tetragonal WNi$_{12}$Zn$_{3}$ in P4/mmm by hybrid DFT (HSE06) -> density of states within about 0.4 eV of the Fermi level 0.300 states/eV per atom, spin polarisation near the Fermi level -23.57 %, largest spin moment on one atom 0.655 μB
monoclinic Hf$_{4}$SSe$_{3}$Te$_{4}$ in Pm, neutral vacancy on the Se sublattice (V$_{Se}$) (site 2 of 3), supercell of 24 atoms by rVV10 -> density of states within about 0.4 eV of the Fermi level 0.357 states/eV per atom
tetragonal TaNb$_{14}$Rh in P4/mmm, neutral antisite Ta on the Nb sublattice (Ta$_{Nb}$) (site 4 of 5), supercell of 32 atoms by vdW-DF2 -> density of states within about 0.4 eV of the Fermi level 1.165 states/eV per atom
PtPdS4 in C2/m by r²SCAN+D3(BJ) -> density of states within about 0.4 eV of the Fermi level 0.169 states/eV per atom, shear modulus (Hill average) 32.96 GPa, Young's modulus (Hill average) 79.91 GPa, Poisson's ratio (Hill average) 0.212